Simulation summary

gaseous TiCl3(Me-amd)⁻, doublet, anion of: trichloro(N,N'-dimethylacetamidinato)titanium / ωB97X-D3(BJ) / minimum Ti–Cl distance between central atom and ligand 2.308 Å / longest Ti–Cl distance from the central atom to a ligand 2.372 Å / minimum Ti–N distance between central atom and ligand 2.046 Å / longest Ti–N distance from the central atom to a ligand 2.160 Å / minimum Cl-Ti-Cl angle 97 ° / θ<sub>max</sub>(Cl–Ti–Cl) 121 °